When PtPdLi₂ [#160] is calculated with r2SCAN, the formation energy is -0.52 eV/atom.
We ran r2SCAN+rVV10 on Tc₃BaAs₃ [#176] and found that its magnetic moment per atom is 0.00 Bohr magnetons per atom.
When Cs₂NO₂Cl [#25] is calculated with r2SCAN, the electronic dielectric permittivity ε_el (r2SCAN meta-GGA) is 2.57.
We ran r2SCAN+rVV10 on RbCl₅ [#8] and found that its V/N is 30.1 Å³/atom.
When PtMg₂SrLi₂ [#164] is calculated with PBEsol, the V/N is 23.4 Å³/atom.
We ran r2SCAN on AgNa₅Sb₂S₆ [#6] and found that its V/N is 24.8 Å³/atom.
When Li₃ScB₂O₆ [#147] is calculated with G0W0@r2SCAN, the minimum over k of E_c(k) − E_v(k) in r2SCAN-based G0W0 is 8.72 eV and the minimum direct gap minus fundamental gap from G0W0 on top of r2SCAN is 0.19 eV.
When mercury monobromide [#139] is calculated with HSE06, the calculated direct gap E_g^dir is 3.30 eV.